Simulation summary

1. 6-cation-layer CeO₂(111) slab (fluorite, Fm-3m) in vacuum, p(1×2), clean surfaces, 1 Zr on Ce sites per 102 Å², dopants one cation layer below the surface: LDA on r2SCAN+rVV10 geometries (remark: the same calculation in r2SCAN+rVV10 missed its lab check) segregation energy from the film's middle (negative if favorable) -0.016 eV per Zr